DFT results

Compound  Theory  Interface separation energy [J/m²]  Shortest interatomic distance across the interface [angstrom]  Interface dipole potential step ΔV [eV]
MgF2 (110) [P4_2/mnm]/SiC (110) [F-43m] stack  r²SCAN+rVV10  1.16  1.65  -0.98